{"formula": "SbGa3NAs3", "sg": "Pm, #6", "xc": "DFT-PBEsol", "electronic density of states near the Fermi level (within about 0.2 eV) [states/eV per atom]": 0.152, "Hill-averaged shear modulus GH [GPa]": 25.49, "VRH Young's modulus [GPa]": 67.12, "ν (Hill average)": 0.317, "polycrystalline longitudinal sound velocity [km s⁻¹]": 4.067, "shear sound speed (polycrystalline) [km s⁻¹]": 2.106}
{"formula": "Ga3Al2N4P", "sg": "R3m", "case": "+1% biaxial strain in the (10-10) plane", "xc": "DFT (LDA)", "electronic density of states near the Fermi level (within about 0.2 eV) [states/eV per atom]": 0.063}
{"formula": "gray As", "sg": "R-3m", "case": "-1% uniaxial strain along [11-20]", "xc": "GAM", "electronic density of states near the Fermi level (within about 0.2 eV) [states/eV per atom]": 0.082}
{"formula": "Co2Al5", "sg": "C2/m, #12", "xc": "DFT-PBEsol", "electronic density of states near the Fermi level (within about 0.2 eV) [states/eV per atom]": 0.375}
{"formula": "SrZnAgSn2", "sg": "I-4m2", "xc": "PBEsol+D3(BJ)", "electronic density of states near the Fermi level (within about 0.2 eV) [states/eV per atom]": 0.224}
{"formula": "Cu3Au-type PdCu3", "xc": "DFT-HSE06", "electronic density of states near the Fermi level (within about 0.2 eV) [states/eV per atom]": 0.278, "average band velocity magnitude at EF [10⁵ m/s]": 9.323}
{"formula": "V2Cr3", "sg": "I4/mmm", "case": "+0.5% biaxial strain in the (110) plane", "xc": "r2SCAN+rVV10", "electronic density of states near the Fermi level (within about 0.2 eV) [states/eV per atom]": 0.642, "E_strain [meV atom⁻¹]": 0.652, "mean in-plane stress σ∥ (positive = tensile) [GPa]": 1.666}
{"formula": "Ta4AuC2As", "sg": "P-6m2", "xc": "r2SCAN-L", "electronic density of states near the Fermi level (within about 0.2 eV) [states/eV per atom]": 0.336}
{"formula": "WPd2", "sg": "Immm, #71", "case": "(001) plane strained biaxially by +3%, remaining dimensions unchanged", "xc": "r2SCAN+D3(BJ)", "electronic density of states near the Fermi level (within about 0.2 eV) [states/eV per atom]": 0.562, "average band velocity magnitude at EF [10⁵ m/s]": 5.224, "E_strain [meV atom⁻¹]": 48.29, "mean in-plane stress σ∥ (positive = tensile) [GPa]": 16.29}
{"formula": "Fe2Si", "sg": "P-3m1", "xc": "SCAN+rVV10", "remark": "doubtful", "electronic density of states near the Fermi level (within about 0.2 eV) [states/eV per atom]": 0.268, "degree of spin polarisation around EF [%]": 81.20, "largest local spin magnetic moment μ_spin [Bohr magnetons]": 2.747}
{"formula": "ZrSn2Ga", "sg": "I4/mmm, #139", "xc": "OFR2", "electronic density of states near the Fermi level (within about 0.2 eV) [states/eV per atom]": 0.693, "average band velocity magnitude at EF [10⁵ m/s]": 4.459}
{"formula": "1T-titanium disulphide", "case": "+3.6% shear, axes [1-100] and [11-20]", "xc": "GFN1-xTB (tight binding)", "electronic density of states near the Fermi level (within about 0.2 eV) [states/eV per atom]": 1.656, "average band velocity magnitude at EF [10⁵ m/s]": 0.493, "E_strain [meV atom⁻¹]": 3.203, "shear stress [GPa]": 1.639}
{"formula": "Lu2PtAg", "sg": "P4/mmm, #123", "xc": "DFT-HSE06", "electronic density of states near the Fermi level (within about 0.2 eV) [states/eV per atom]": 0.466, "average band velocity magnitude at EF [10⁵ m/s]": 7.702}
{"formula": "TiMo5Ge2", "sg": "P-4m2, #115", "xc": "r2SCAN+SOC", "electronic density of states near the Fermi level (within about 0.2 eV) [states/eV per atom]": 0.447}
{"formula": "RuPtNiAl3", "sg": "P4mm, #99", "xc": "DFT-r2SCAN", "electronic density of states near the Fermi level (within about 0.2 eV) [states/eV per atom]": 0.276, "unscreened plasma energy averaged over polarisation directions [eV]": 5.348, "basal-plane Drude plasma energy ħω_p [eV]": 6.046, "bare c-axis plasma frequency ωp,c [eV]": 3.565, "⟨ρλ⟩ (orientational average) [10⁻¹⁶ Ω m²]": 13.13, "basal-plane ρλ [10⁻¹⁶ Ω m²]": 10.11}
{"formula": "ZrPd2Au", "sg": "I4/mmm, #139", "case": "at 20 GPa", "xc": "DFT-HSE06", "electronic density of states near the Fermi level (within about 0.2 eV) [states/eV per atom]": 0.253, "average band velocity magnitude at EF [10⁵ m/s]": 7.410}
{"formula": "Mo4SnGeC2", "sg": "P-6m2, #187", "xc": "r2SCAN+SOC", "electronic density of states near the Fermi level (within about 0.2 eV) [states/eV per atom]": 0.552}
{"formula": "ZnLaSn", "sg": "P4/nmm, #129", "xc": "HISS+SOC", "electronic density of states near the Fermi level (within about 0.2 eV) [states/eV per atom]": 0.423}
{"formula": "Mg5Pd", "sg": "P4/mmm, #123", "xc": "DFT-HSE06", "electronic density of states near the Fermi level (within about 0.2 eV) [states/eV per atom]": 0.276}
{"formula": "β-titanium(III) bromide", "sg": "P63/mcm, #193", "xc": "r2SCAN+rVV10", "remark": "doubtful: the k-mesh, or the interpolation on it, may be too coarse", "electronic density of states near the Fermi level (within about 0.2 eV) [states/eV per atom]": 0.844, "degree of spin polarisation around EF [%]": 60.72, "largest local spin magnetic moment μ_spin [Bohr magnetons]": 0.138}
{"formula": "Rh3AuAl4", "sg": "P4/mmm, #123", "xc": "DFT-r2SCAN", "electronic density of states near the Fermi level (within about 0.2 eV) [states/eV per atom]": 0.248}
{"formula": "TaTi2Mo5", "sg": "I4/mmm, #139", "xc": "DFT-PBEsol", "electronic density of states near the Fermi level (within about 0.2 eV) [states/eV per atom]": 0.902, "Hill-averaged shear modulus GH [GPa]": 71.63, "VRH Young's modulus [GPa]": 193.9, "C11 [GPa]": 324.9, "C12 [GPa]": 192.1, "C13 [GPa]": 154.5}
{"formula": "AuCuSb2", "sg": "Amm2", "xc": "HISS+SOC", "electronic density of states near the Fermi level (within about 0.2 eV) [states/eV per atom]": 0.255, "average band velocity magnitude at EF [10⁵ m/s]": 8.614}
{"formula": "Ga2AlPBi2", "sg": "I-4m2, #119", "xc": "DFT-r2SCAN", "electronic density of states near the Fermi level (within about 0.2 eV) [states/eV per atom]": 0.018}